DFT results

crystal; space group; method; result
RbZnSbCl6; P312; r2SCAN+rVV10; "energy above hull 58 meV/atom; cohesive energy 2.91 eV/atom; density 2.96 g/cm³; formation energy with spin-orbit coupling -1.440 eV/atom"
CuNi₄Y₂P₃; P-4m2; r2SCAN; "reflectance (450 nm) 41 %; reflectance (550 nm) 42 %; reflectance (633 nm) 51 %; reflectance (650 nm) 52 %"
RuAsTe; P2₁/c; r2SCAN; "elastic constant (C44) 85.9 GPa; elastic constant (C55) 79.5 GPa; elastic constant (C66) 104 GPa; elastic constant (C15) 6.5 GPa; elastic constant (C25) -14.7 GPa; elastic constant (C35) -22.4 GPa"
AuPt₂Sc₅; Pbam; r2SCAN; "wavelength (dip in reflectance) 440 nm; reflectance (dip in reflectance) 35 %"